Q: What does SevenNet-l3i5 (machine-learned potential) give for a neutral Sb vacancy (site 2 of 2) in Mg3Sb2P4 (P-43m) (36-atom cell, from the pure elements)?
A: The formation energy E_f is -0.5 eV.

Q: What does DFT (PBE) give for Hg2SeTe (P3m1)?
A: The volume is 34 Å³/atom.

Q: What does DFT (PBEsol) give for a (100) slab of ZrCuSiAs (P4/nmm) (film thickness 5.5 Å)?
A: The DOS near EF (about ±0.2 eV) is 0.677 states/eV per atom.

Q: What does DFT (PBE) give for Vac_O⁰ (next to 3 Sc) in Sc2ZnO4 (R3m) (28-atom host supercell, chemical potentials taken from the elemental phases)?
A: The formation energy E_f is 6.0 eV.

Task: estimate the HSE06@PBE result for a (010) slab of B4N3P (Cm) (film thickness 4.1 Å).
Answer: VBM depth below vacuum 6.8 eV

Task: estimate the PET-OMAD-S (machine-learned potential) result for MoAl12 (Im-3).
Answer: volume 16 Å³/atom

Task: estimate the DFT (PBE) result for Ga_Ge in Ti4Si3Ge (Fmmm) (on 1 of 4 sublattice sites).
Answer: DOS near EF (about ±0.4 eV) 0.630 states/eV per atom

Task: estimate the DFT (PBEsol) result for a (110) slab of Ni2AgSn (Fm-3m) (film thickness 6.5 Å).
Answer: surface formation energy 1.3 J m⁻²